Calculated properties

formula  symmetry  case  functional  remark  ΔE_f [eV/atom]  measured
C3Si8Sn  Cm  -  GGA-PBE  doubtful: it includes the strain energy of another functional's geometry  0.18  -
CoNiPt  P2/m  -  vdW-DF-cx  doubtful: it includes the strain energy of another functional's geometry  -0.04  -
GaBAl2N2P2  Pm  -  PET-OMAD-S (machine-learned potential)  -  -0.59  -
Hf2Si  I4/mcm  -  LDA  -  -0.79  formation enthalpy = -190 kJ/mol, or -0.65 eV/atom (298 K)
In2Sb2Se5Te  -  2D sheet  PET-OMat-S+D3(BJ) (machine-learned potential)  -  -0.28  -
Hf3Ti5Si8  Pm  -  SevenNet-l3i5 (machine-learned potential)  -  -0.79  -
S4SnZr  Imma  -  GGA-PBE  -  -0.90  -
Cd4Hg2SeS5  P3m1  -  PET-OMat-S (machine-learned potential)  -  -0.46  -
BiS3Sb  R3m  -  rev-vdW-DF2  -  -0.41  -
fluorite-type PtSn2  Fm-3m  -  LDA  -  -0.50  -
HfO4W  Cmmm  -  GGA-PBE  -  -2.51  -
Cd2MgTe3  P3m1  -  r²SCAN+D4  doubtful: it includes the strain energy of another functional's geometry  -0.70  -
Hf2Se8SnZr  -  2D sheet  GGA-PBE  doubtful: it includes the strain energy of another functional's geometry  -1.05  -
Hg6SeTe5  Cm  -  LDA  doubtful: it includes the strain energy of another functional's geometry  -0.14  -
ScGaO3  R32  -  revPBE  -  -2.46  -
BaN2Si  Cmce  -  revPBE+D3(BJ)  doubtful: it includes the strain energy of another functional's geometry  -1.30  -